Simulation summary

## KHgSe(001) in C2/m, #12, 21.7-Å-thick slab
LDA results
remark: doubtful: it includes the strain energy of another functional's geometry
surface energy: 0.2 J m-2

## ScCoP(010) in Pnma, #62, 3.7-Å-thick slab
PBEsol results
surface energy: 2.1 J m-2

## YRhGa(010) in Pnma, #62, 4.3-Å-thick slab
SG4 results
remark: doubtful: it includes the strain energy of another functional's geometry
surface energy: 1.5 J m-2

## Mn3N2 (manganese(II) nitride) in R-3c, #167, (0001)-oriented surface, 6.8-Å-thick slab
MS-B86bl results
remark: doubtful: it includes the strain energy of another functional's geometry
surface energy: 1.0 J m-2

## ScPdP in P-62m, (10-10) surface, 5.7 Å film
r2SCAN+SOC results
remark: doubtful: it includes the strain energy of another functional's geometry
surface energy: 1.8 J m-2

## MgNi2Sb in Fm-3m, (110) surface, 6.5 Å film
LDA results
remark: doubtful: it includes the strain energy of another functional's geometry
surface energy: 1.1 J m-2

## Ag2CuAl2(11-20) in R3m, #160, 4.3-Å-thick slab
HISS results
remark: doubtful: it includes the strain energy of another functional's geometry
surface energy: 1.1 J m-2

## Ba2FeBiO6(110) in Fm-3m, #225, 5.8-Å-thick slab
PBEsol results
remark: not the ground state
surface energy: 0.6 J m-2